Computed values

Task: estimate the r²SCAN result for EuVSe4 in I41/amd (remark: doubtful: it includes the strain energy of another functional's geometry).
Answer: heat of formation -1.08 eV/atom

Q: What does GGA-PBE give for Hf2NbN2 in R3m?
A: The heat of formation is -1.35 eV/atom.

Q: What does revPBE give for Al3ScO6 in No. 146 (remark: doubtful: it includes the strain energy of another functional's geometry)?
A: The heat of formation is -2.95 eV/atom.

Q: What does optB88-vdW give for MoNbS3Se in No. 156 (remark: doubtful: it includes the strain energy of another functional's geometry)?
A: The heat of formation is -1.03 eV/atom.

Task: estimate the GGA-PBE result for Pd2Si in No. 225.
Answer: heat of formation -0.60 eV/atom
As measured, Pd2Si (P-62m) has a formation enthalpy of -240 kJ/mol (298 K).

Task: estimate the GGA-PBE result for NiCoFe2 in No. 10.
Answer: heat of formation 0.00 eV/atom

Q: What does GGA-PBEsol give for ScLi in No. 129 (ordered, space group P4/nmm, 50% unlike pairs)?
A: The heat of formation is 0.18 eV/atom.

Q: What does PBE+D3(BJ) give for AuCs2SbI6 in No. 123 (remark: doubtful: it includes the strain energy of another functional's geometry)?
A: The heat of formation is -1.02 eV/atom.